DFT results

r²SCAN gives LuAg2 in I4/mmm a reflectance at 450 nm of 49 %, a reflectance at 550 nm of 46 %, a reflectance at 633 nm of 46 % and a reflectance at 650 nm of 47 %.